First-principles data

Compound, System, Functional, Remark, C 1s XPS binding energy referred to the vacuum level of the surface before adsorption and calibrated to a single measured peak [eV]
(101) surface of α-cristobalite SiO2 with a single-silanol density of 4.9 nm⁻², "C atom (in C10H31N5Ta; bonded to 3 H and N; one of 10 alike) of reacted Ta(NMe2)5 (turned into C10H31N5Ta (with H from the slab, on O)), areal coverage of 0.61 per square nanometer", HSE06 ΔSCF on r2SCAN+rVV10 geometries, "its lab check passed, but had no case like this; other products may be lower", 290.91